First-principles data

r2SCAN+rVV10 gives neutral Vac_Fe in iron phosphate (FePO4) (space group P-1) (36-atom host supercell, chemical potentials taken from the elemental phases) (remark: doubtful: it includes the strain energy of another functional's geometry) a formation enthalpy of 9.23 eV.
mBEEF predicts that the (100) surface of Tl2HgSnTe4 (space group I-42m) (12.6 Å film) has a CBM depth below vacuum of 4.72 eV.
GGA-PBEsol predicts that Ga_Zn in Ag2ZnCl4 (space group I-4) (sublattice concentration 1/5) has a substitution energy of 1.41 eV.
GGA-PBEsol gives Sr_Na in NaAg2AlF6 (space group R-3) (sublattice concentration 1/4) a substitution energy of -1.85 eV.
r²SCAN predicts that Ni_Ga in Ga2SiO5 (space group Cmcm) (doped with 12.5% nickel) has a calculated largest gap near EF of 1.372 eV and a calculated occupied-unoccupied gap of 1.372 eV.
HSE12+SOC gives Pb4O2SBr2 (space group C2/m) a calculated min. direct gap of 2.413 eV and a hole conductivity effective mass (directional harmonic mean) of 0.997 mₑ.
r2SCAN+SOC predicts that HfAuAg (space group P4/mmm) (remark: doubtful: it includes the strain energy of another functional's geometry) has a formation energy of -0.33 eV per atom.
GGA-PBEsol gives the (110) surface of NbCoNiAl (space group F-43m) (4.2 Å thick) a magnetic moment per atom of 0.14 μB per atom.